DFT results

According to r2SCAN+rVV10, a single Mn adatom on Ru(0001), with a quarter layer of O in hcp hollows (2×2) (without surface reaction) (remark: this method missed its lab check; the slab's magnetism may be an artefact) has an adatom adsorption energy vs. free atom, sign chosen so that positive means bound of 3.23 eV. At the HSE06+D3(BJ)//r2SCAN+rVV10 level, an isolated Mg adatom on clean β-Si$_{3}$N$_{4}$(0001) (without surface reaction) (remark: the same calculation in r2SCAN+rVV10 missed its lab check; the intact adatom is only metastable; the surface is metastable, as it has a lower form) shows an adatom adsorption energy vs. free atom, sign chosen so that positive means bound of 3.50 eV. At the GGA-PBEsol level, a single Ru adatom on H-terminated Si(111) (one H per surface Si atom) (any adsorbate–surface reaction included) (remark: the same calculation in r2SCAN+rVV10 missed its lab check; an atom lies within the surface; it reacts with the surface, and a lower structure may well be missing) shows an adatom adsorption energy vs. free atom, sign chosen so that positive means bound of 6.28 eV. At the RPBE level, a lone Re ad-atom on Cu(100) (without surface reaction) (remark: the same calculation in r2SCAN+rVV10 missed its lab check) shows an adatom adsorption energy vs. free atom, sign chosen so that positive means bound of 2.68 eV. At the RPBE level, an individual bismuth atom adsorbed on Mo(110) bearing a (2×1) adlayer of oxygen in threefold-coordinated hollows at half-monolayer coverage (without surface reaction) (remark: the same calculation in r2SCAN+rVV10 missed its lab check) shows an adatom adsorption energy vs. free atom, sign chosen so that positive means bound of 2.24 eV. At the HSE06+D3(BJ)//r2SCAN+rVV10 level, a single Pd adatom on bare rutile TiO2(110) (without surface reaction) (remark: the same calculation in r2SCAN+rVV10 missed its lab check; depends on the slab's thickness) shows an adatom adsorption energy vs. free atom, sign chosen so that positive means bound of 1.61 eV. At the HSE06+D3(BJ)//r2SCAN+rVV10 level, a single Fe adatom on monolayer WS2 (unreacted with the surface) (remark: the same calculation in r2SCAN+rVV10 missed its lab check) shows an adatom adsorption energy vs. free atom, sign chosen so that positive means bound of 0.78 eV. According to rev-vdW-DF2, a lone iron adatom on monolayer MoSe$_{2}$ (without surface reaction) (remark: the same calculation in r2SCAN+rVV10 missed its lab check) has an adatom adsorption energy vs. free atom, sign chosen so that positive means bound of 1.85 eV.